Calculated properties

We ran r²SCAN+rVV10 on wz-AlN:Zn,W with 12.5% Zn and 4.17% W as percentages of all cation sites (stress-free, Al40Zn6W2N48 SQS supercell, one configuration) and found that its average volume per cation is 21.42 Å3, its c/a axial ratio is 1.596 and its ū (cell-averaged internal parameter) is 0.3828.

When a C atom (in C10H9Ru; bonded to H, 2 C and Ru; one of 7 alike) of reacted RuCp2 (split into C10H9Ru (on Ru) and H (on Ru)) on clean Ru(0001) surface (at a coverage of 0.99/nm²) is calculated with r²SCAN+rVV10 (remark: other products may be lower), the bond length d(C-H) is 1.08 Å, the shortest C–C bond is 1.42 Å, the C-C bond length (max) is 1.45 Å, the bond length d(C-Ru) is 2.24 Å and the height above the topmost non-hydrogen atom of the adsorbate-free surface is 2.7 Å.

We ran r²SCAN+rVV10 on the reaction C2H4(g) → C2H4* (addition to dangling bonds; one C atom bonds to each site) at neighbouring atoms of two dimers in one row (bare Si and bare Si) on 2×1-reconstructed clean Si(001) (surface supercell of 2.36 nm²) and found that its change in activation energy on including ZPE, with the adsorbed state as the initial state is -0.02 eV, its zero-point vibrational contribution to the energy of the activated complex, relative to the separated reactants is 0.05 eV and its zero-point correction to E_ads before reaction is 0.07 eV.

We ran r²SCAN on r²SCAN+rVV10 geometries on one H2O molecule in amorphous Zr2Al2O7 network (lowest-energy interstitial site of one cell, centre 2.37 Å from the nearest pristine host atom, shortest contact with the host H···O 1.56 Å) (remark: not checked against measurements; a learned potential made the glass; for the intact gas, which may also react with the glass) and found that its solution energy E_sol (gas-phase reference, negative = bound) is -0.41 eV.

We ran r²SCAN+rVV10 on the reaction SiH4(g) → SiH3* + H* (dissociative adsorption) at the two atoms of one dimer (bare Si and bare Si) on clean Si(001)-2×1, with one Sb atom just under the site (2.36 nm² cell) (remark: its electronic state is in doubt) and found that its d(Si–Si) at the TS (bond formed) is 2.74 Å, its TS distance between the H and Si atoms that become bonded is 1.59 Å, its transition-state interatomic distance of the Si–H bond broken in the reaction is 1.77 Å and its lower bound on ν_imag at the transition state is 209 cm^-1.

We ran B2GP-PLYP-D3(BJ)//ωB97X-D3(BJ) on dissociative electron capture by gaseous TiF2(OH) to form the TiF2⁻ anion and neutral OH (remark: not checked against measurements) and found that its thermodynamic threshold energy at 0 K is 4.19 eV.

We ran RPBE//rev-vdW-DF2 on the reaction Ti(N(CH3)2)3(Cp)* → Ti(CH3NCH2)(N(CH3)2)2(Cp)* + H* on Si-terminated C54-TiSi2(111) (remark: this method puts whole depositions too far uphill) and found that its ΔE of reaction with adsorbates at infinite separation is 0.32 eV.

When gaseous LaCl2I (name: dichloroiodolanthanum) is calculated with PBE0-D3(BJ)//ωB97X-D3(BJ) (remark: not checked against measurements), the adiabatic ionization energy is 8.99 eV and the electron affinity (adiabatic) is 1.64 eV.

When the reaction aniline → C6H6N* + H* (by C-H scission) on bare Cu(110) (1.08 nm² cell) is calculated with rev-vdW-DF2//r²SCAN+rVV10 (remark: not checked against measurements), the reaction energy to the adsorbed products, relative to the separated reactants is -0.59 eV.

We ran r²SCAN+rVV10 on one Ag atom on a freestanding ML h-BN membrane with a tetra-vacancy (N site and its three nearest-neighbour sites empty) (activated state for permeation through the membrane) and found that its atom–sheet distance, measured from the sheet's mid-plane is 0.12 Å, its Bader charge on the Ag atom is 0.94 e, its Hirshfeld moment on Ag is 0.01 Bohr magnetons, its spin moment of the whole cell (N↑ − N↓) is 1 Bohr magnetons, its minimum Ag–N distance is 1.97 Å and its minimum Ag–B distance is 2.46 Å.

We ran scalar-relativistic Hartree-Fock on a single gas-phase pair of neutral B and W atoms (lowest electronic state obtained, classical binary collision, repulsive part of the potential only, energy in the centre-of-mass frame) (remark: not checked against measurements) and found that its transport cross section at 100 eV is 2.54 Å², its transport cross section at 300 eV is 1.48 Å², its transport cross section at 1000 eV is 0.712 Å² and its transport cross section at 3000 eV is 0.324 Å².

When anatase TiO2:Al,Mo (2 Al and 1 Mo at Ti sites, 8-formula-unit cell) (lowest-energy configuration found, zero stress, space group Cm, ideal anatase axes with a ≤ b) is calculated with GGA-PBEsol (remark: the same calculation in r2SCAN+rVV10 missed its lab check), the polar soft-mode frequency ωSM along a is 199 cm^-1, the soft-mode frequency ωs in the b direction is 143 cm^-1, the soft-mode frequency along the c axis is 251 cm^-1, the ratio of the soft-mode dielectric strength to the ionic permittivity along a is 0.23, the ratio of the soft-mode dielectric strength to the ionic permittivity along b is 0.15 and the proportion of the ionic dielectric response along c arising from the soft phonon is 0.19.

We ran RPBE + defect scattering theory on In_Mo in MoSi2 (I4/mmm) (remark: not checked against measurements; only the initial slope, as a whole at.% may add far less; may not be converged with the cell's size) and found that its orientationally averaged specific residual resistivity (dilute limit) is 227 μΩ cm per at.%.

We ran HSE on an As vacancy near the Al2O3/cation-terminated In0.5Ga0.5As(001) interface (Al2O3 on the lower cation-terminated (001) side of In0.5Ga0.5As, interface 2, site 4.8 Å into the In0.5Ga0.5As with a coordination shell of 2 Ga and 2 In) (remark: one site in one model) and found that its net spin moment, q = -2 is 1 Bohr magnetons, its shortest Ga–In separation across the vacancy, charge state -2 is 2.72 Å and its maximum on-site spin moment from Hirshfeld partitioning, on Ga, charge state -2 is 0.17 Bohr magnetons.

We ran transition-state theory on rev-vdW-DF2//r²SCAN+rVV10 on the reaction O-H* + Ru(PhEt)(Et-chd) → O-Ru(Et-chd)(PhEt·H)* (Ru(PhEt)(Et-chd) = (1-ethyl-1,4-cyclohexadiene)(ethylbenzene)ruthenium) on methylated amorphous SiO2 with 2.8 × 10¹⁴ Si-CH3/cm² and 1.4 × 10¹⁴ OH/cm² (SiOCH model) (1.45 nm² supercell, gas pressure 10 Pa) (remark: this method missed its lab check on sticking probabilities; a lower path may exist; one patch of a glass that a learned potential made; the slab may have a lower form; with estimated vibrations) and found that its decadic logarithm of the rate coefficient in s⁻¹ for reaction out of the adsorbed state at 250 °C is 0.1.

We ran HSE06 on r²SCAN geometries on an In atom (bonded to 5 O; 3.45 Å from the defect) (the higher in coupling of 2 such) at an O vacancy holding one H (charge -1; as H on metal; the missing O was bonded to 2 In and 1 Ga; nearest metals In at 2.0 Å, In at 2.0 Å, In at 3.4 Å, In at 3.4 Å and In at 3.5 Å) in amorphous InGaO_x (In/Ga = 3/1) (remark: such values missed their lab check, which had only other elements; a learned potential made the glass; metals trap two of the electrons, and in HSE06 such forms are almost never as stable as charge +1) and found that its ¹¹⁵In NQCC (C_Q) is 292 MHz.

We ran scalar-relativistic r²SCAN on a single gas-phase pair of neutral He and I atoms (state: lowest found, ratio: interaction energy / unscreened nuclear repulsion energy) (remark: not checked against measurements) and found that its screening function at an interatomic distance of 0.8 Å is 0.0329, its screening function at an interatomic distance of 0.9 Å is 0.0238, its screening function at an interatomic distance of 1 Å is 0.0174, its screening function at an interatomic distance of 1.1 Å is 0.0130, its screening function at an interatomic distance of 1.2 Å is 0.00991 and its screening function at an interatomic distance of 1.3 Å is 0.00761.

When a C atom (in C6H19N2Si, which has no bond to the surface; bonded to 3 H and N; C-N 1.49 Å; one of 3 alike) of reacted SiMe2(NMe2)2 (turned into C6H19N2Si (with H from the slab, with no bond to the surface)) on OH-terminated anatase TiO2(001) (4.7 terminal OH nm⁻²) (at a coverage of 0.78/nm²) is calculated with r²SCAN+rVV10 (remark: the real surface's full reconstruction is left out; other products may be lower), the bond length d(C-H) is 1.09 Å and the height above the topmost non-hydrogen atom of the adsorbate-free surface is 2.0 Å.

When the reaction [C2H3O2]* + Ru(dmbd)(CO)3 → [C2H3O2]Ru(dmbd)(CO)2* + CO (Ru(dmbd)(CO)3 = tricarbonyl(2,3-dimethylbutadiene)ruthenium) at a full inhibitor layer of acetic acid (bound by AcOH + NH2* → C2H3O2* + NH3; 4.3 per nm²), less one molecule per cell, on amorphous Si3N4 with 4.3 NH2 and 4.3 NH per 100 Å² of surface (1.16 nm² supercell, gas pressure 10 Pa) is calculated with transition-state theory on r²SCAN+rVV10 (remark: not checked against measurements; an unconfirmed saddle; its edge-sharing tetrahedra may be unusually reactive; one patch of a glass that a learned potential made; the slab has a lower form; with estimated vibrations), the log10(net TOF / s⁻¹) at 150 °C, without competing reactions is -16.0, the log10(net TOF / s⁻¹) at 250 °C, without competing reactions is -13.6 and the log10(net TOF / s⁻¹) at 350 °C, without competing reactions is -11.9.

We ran PBE0-D3(BJ)//ωB97X-D3(BJ) on the gas-phase dissociative ionization e⁻ + TiMe4 → TiMe3 + CH3⁺ + 2 e⁻ (remark: not checked against measurements) and found that its thermodynamic threshold energy at 0 K is 12.60 eV.

When the clean RuAl(110) surface with an adsorbed Ru_4 cluster (no reaction with the surface) is calculated with r²SCAN+rVV10 (remark: this method missed its lab check; the slab's magnetism may be an artefact), the energy of the heaped or upright form less the flat-lying form is 1.89 eV.

When a single gas-phase pair of neutral Li and Ru atoms (lab energies for Ru on stationary Li, classical scattering off the repulsive wall of the lowest electronic state found) is calculated with scalar-relativistic r²SCAN (remark: not checked against measurements), the −(1/N)(dE/dx)_n at E = 1556 eV is 354 eV Å², the −(1/N)(dE/dx)_n at E = 4669 eV is 565 eV Å², the −(1/N)(dE/dx)_n at E = 15563 eV is 831 eV Å² and the −(1/N)(dE/dx)_n at E = 46690 eV is 969 eV Å².

We ran transition-state theory on optB88-vdW//r²SCAN+rVV10 (no better than guessing on published processes) on the initial uptake of trimethylaluminium after the inhibitor bis(dimethylamino)dimethylsilane (100 Pa; a full layer wherever it stays) on bare Ru(0001) vs. a-Al2O3 (7.2 OH/nm²) (precursor supplied at 10 Pa) (remark: r2SCAN+rVV10 missed its lab check on sticking probabilities; first steps on ideal surfaces, not a film's selectivity; one patch of a glass that a learned potential made; the slab has a lower form; this approach missed its lab check on selectivity; uptake on Ru(0001) may be too high) and found that its log10 of the Ru(0001)/Al2O3 uptake rate ratio at 150 °C is -0.7.

When the gas-phase dissociative ionization e⁻ + SiMe2(OH) → SiMe(OH) + CH3⁺ + 2 e⁻ is calculated with r²SCAN-D4//ωB97X-D3(BJ) (remark: not checked against measurements), the thermodynamic threshold energy at 0 K is 12.48 eV.

We ran HSE06 on r²SCAN+rVV10 geometries on an M-phase (P21/c) HfO2 (-101) film with 8 layers of metal ions and vacuum on both sides (O → NH substitution, 3 per 35 Å² on each side) (remark: not checked against measurements; sensitive to the arrangement of H; the k-mesh can miss a band edge) and found that its average bulk-based EA of the two surfaces is 0.41 eV.

When the GaH(NH3) + H⁺ + 2e⁻ channel in the electron ionization of gas-phase GaH2(NH3) is calculated with B2GP-PLYP-D3(BJ)//ωB97X-D3(BJ) (remark: not checked against measurements), the thermodynamic threshold energy at 0 K is 15.51 eV.

When CN/PtSi(011), Si-terminated (axes b < a < c) (A = 1.58 nm²) is calculated with RPBE//rev-vdW-DF2 (remark: not checked against measurements; the surface itself rearranges; lies above a mixture of thinner and denser layers in rev-vdW-DF2), the adlayer formation energy per adsorbate at 7.6 nm⁻², from CH4(g), NH3(g) and H2(g) is 3.21 eV.

When the reaction RhCl(CO)2* → Rh(CO)2* + Cl* on Rh(111) precovered with 6.0 NH per nm² (1.01 nm² cell) is calculated with rev-vdW-DF2 (remark: this method missed its lab check on clean surfaces' barriers; the barrier may be too high, as the path starts above the reactants' lowest state; the saddle has no imaginary mode on a rigid slab), the ETS relative to the gas-phase reactant is -2.46 eV and the change in apparent activation energy relative to the clean surface, both measured from the gas phase is 0.88 eV.

We ran LC-ωPBE-D3(BJ)/SMD//B3LYP-D4 on Si-Si scission by HF2⁻(aq) (Si model cluster: SiH2(SiH3)-SiH3) (3 additional explicit water molecules, 1 M etchant, associative mechanism) (remark: this method missed its lab check) and found that its free energy of the product complex with respect to the isolated reactants at 25 °C is -45.9 kJ/mol.

When gaseous TaBr4 (name: tantalum tetrabromide) is calculated with binary-encounter-Bethe (BEB) theory on Hartree-Fock orbitals with an ωB97M-V threshold (remark: not checked against measurements; Hartree-Fock's electronic state may differ from DFT's), the total electron ionization (EI) cross-section maximum is 19.0 Å² and the electron energy at the ionization cross section maximum is 64 eV.

We ran r²SCAN on an O atom (bonded to 2 In and 1 Zn; 3.03 Å from the defect) at interstitial H (charge -1; as a hydroxyl; nearest metals Ga at 2.4 Å, Zn at 2.5 Å, In at 3.1 Å, Ga at 3.4 Å and Zn at 3.6 Å) in InGaZnO4 (amorphous, low density, 5.53 g/cm³) (remark: such values missed their lab check; a learned potential made the glass; metals trap two of the electrons, and in HSE06 such forms are almost never as stable as charge +1; includes a lasting rearrangement of the glass) and found that its ¹⁷O quadrupolar coupling constant C_Q is 4.04 MHz and its EFG asymmetry parameter η is 0.88.

We ran RPBE//r²SCAN+rVV10 on the reaction OH* + CF3COOH → O2CCF3* + H2O (surface group's replacement) on hydroxylated β-Ga2O3(010) with 5.8 terminal and 5.8 bridging OH/nm² (surface supercell of 1.37 nm²) (remark: not checked against measurements; no saddle was found; the barrier from the intact adsorbed state is unknown) and found that its overall energy barrier including desorption (largest rise from any state to a later one) is 0.12 eV.